Calculated properties

SnSi(100) slab (No. 119), 13.4 Å slab by RPBE (remark: doubtful: it includes the strain energy of another functional's geometry) => surface formation energy 0.5 J m⁻²
ferroelectric LiNbO3 (R3c), (11-20) surface, 7.8 Å film by LDA (remark: doubtful: it includes the strain energy of another functional's geometry) => surface formation energy 1.5 J m⁻²
Al3Co(111) slab (No. 221), 6.5 Å slab by PBE (remark: doubtful: it includes the strain energy of another functional's geometry) => surface formation energy 0.8 J m⁻²
Cd5S3Se2(11-20) slab (No. 166), 5.9 Å slab by PBE => surface formation energy 0.6 J m⁻²